Calculated properties

DyZnGa in P-6m2, no. 187 by r2SCAN => bulk elastic modulus 83 GPa
Mg4VO5 in P-3m1, no. 164 by r²SCAN+U => modulus of elasticity in shear 130 GPa, Young's modulus E 310 GPa